Simulation summary

Calculations on Co2Ni2GePb [P4mm] with PBEsol (remark: without LO-TO splitting) yield an ω_max(Γ) of 308 cm^-1.